Task: estimate the transition-state theory on ωB97M-V//r2SCAN+rVV10 result for the reaction O-H* + MoO2Cl2 → O-MoO2Cl* + HCl at a full inhibitor layer of trimethoxy(propyl)silane (bound by Si(nPr)(OMe)3 + H* → SiC5H13O2* + CH4O; 2.8 per nm²), less one molecule per cell, on amorphous SiO2 surface with an OH density of 4.1 nm⁻² (1.45 nm² cell, gas at 10 Pa) (remark: not checked against measurements; one patch of a glass that a learned potential made; the slab has a lower form; with estimated vibrations).
Answer: log10 of net reaction events per site per second at 250 °C, disregarding competing reactions -0.7, log10 of net reaction events per site per second at 400 °C, disregarding competing reactions -0.7 and log10 of net reaction events per site per second at 550 °C, disregarding competing reactions -0.6